| formula | symmetry | theory | result |
|---|---|---|---|
| HfZr3O8 | I-42m | r2SCAN | single-axis rms displacement u_rms (Hf, 298 K) 0.067 Å; single-axis rms displacement u_rms (Zr, 298 K) 0.066 Å; single-axis rms displacement u_rms (O, 298 K) 0.082 Å |
| hexagonal cesium nickel fluoride | - | r2SCAN+U | single-axis rms displacement u_rms (Cs, 298 K) 0.161 Å; single-axis rms displacement u_rms (Ni, 298 K) 0.117 Å; single-axis rms displacement u_rms (F, 298 K) 0.136 Å |
| K2Mg(SeO3)2 | R-3m | r2SCAN | single-axis rms displacement u_rms (K, 298 K) 0.139 Å; single-axis rms displacement u_rms (Mg, 298 K) 0.091 Å; single-axis rms displacement u_rms (Se, 298 K) 0.085 Å; single-axis rms displacement u_rms (O, 298 K) 0.114 Å |
| Nb6Co16Si7 G phase | - | r2SCAN | single-axis rms displacement u_rms (Nb, 298 K) 0.062 Å; single-axis rms displacement u_rms (Co, 298 K) 0.058 Å; single-axis rms displacement u_rms (Si, 298 K) 0.061 Å |